Calculated properties

compound	system	method	remark	result
free-standing (001) slab of polar orthorhombic (Pca21) Hf0.5Zr0.5O2 with 8 cation layers	polar axis c, Hf and Zr in alternate planes, bare, faces named by its polarization as cut	r2SCAN+rVV10	not checked against measurements; the film left that phase as it relaxed, and what it became depends on the search; the k-mesh can miss a band edge	ionization energy (IE) of the surface toward which the polarization points 7.34 eV; ionization potential of the negatively polarized surface 7.50 eV; electron affinity (EA) on the face with positive polarisation charge 3.13 eV; electron affinity of the negative polar surface 3.29 eV; theoretical band gap (counting any surface states) 4.21 eV
gas-phase reaction Ge(NMe2)3 → Ge(NMe2)2 + NMe2	-	PBE0-D3(BJ)	-	r(Ge-N), leaving ligand, reactant geometry 1.858 Å; Σ(Wiberg-Mayer bond orders) to the leaving ligand 0.90; relaxed force constant of the bond that breaks 247 N/m; q_Bader(LG), reactant (LG = leaving group) -0.49 e; electronic bond dissociation energy without fragment relaxation 158 kJ mol⁻¹
clean (0001) facet of Ru	RuO4 adsorbed on a full inhibitor layer of ethanethiol (bound by EtSH → C2H5S* + ½ H2; 6.3 per nm²), 1.57 nm² cell, gas at 10 Pa	transition-state theory on rev-vdW-DF2//r2SCAN+rVV10	not checked against measurements; each molecule is taken to wait as the bound ion; it binds more strongly between the inhibitors; the adsorbed precursor is ionized, so this holds only at about one per cell; with estimated vibrations	log10 of the equilibrium fractional coverage by the intact molecule at 250 °C, ignoring reactions -2.2
substitutional H on an O site in amorphous indium zinc oxide (In/Zn = 5/1)	charge -1, with H bonded to In at 1.87 Å, In at 1.99 Å, and 2.43 Å from the nearest O	r2SCAN	a learned potential made the glass; this method's wavenumbers just missed their lab check	highest harmonic vibrational frequency of H 1455 cm-1; Bader atomic charge of H -0.48 e
wz-AlN:Mg,Ta with 33.3% Mg and 16.7% Ta as percentages of all cation sites	stress-free, one quasi-random Al24Mg16Ta8N48 cell, single domain	PBEsol	not checked against measurements	elastic stiffness C11 265 GPa; elastic stiffness C12 129 GPa; elastic stiffness C13 111 GPa; elastic stiffness C33 111 GPa; elastic stiffness C44 89 GPa
Hf0.5Zr0.5O2 with the monoclinic P21/c structure, Y acceptors on 6.25% of the cation sublattice, O-site vacancies (1.56%) providing charge compensation	clamped to the polar phase's (001) plane at +1% biaxial strain, in its own lowest orientation, one quasi-random Hf15Zr15Y2O63 cell	r2SCAN+rVV10	not checked against measurements	smallest pseudocubic lattice constant 5.105 Å; intermediate edge length of the pseudocubic cell 5.256 Å; longest pseudocubic lattice constant 5.315 Å
atomic Cl adsorbed on GaN(0001), with three Cl for every four top Ga atoms	coverage 0.95 per nm²	ωB97M-V//r2SCAN+rVV10	not checked against measurements; the slab has an unscreened polarization field; at best metastable, as a reacted form is lower in r2SCAN+rVV10	E_ads (negative for stable adsorption) -0.43 eV; energy of adsorption from half an isolated Cl2 molecule 0.82 eV
pair of neutral Se and Xe atoms in vacuum	lowest electronic state found, relative to the separate atoms	scalar-relativistic Hartree-Fock	not checked against measurements	E_int at R = 3.5 Å 0.155 eV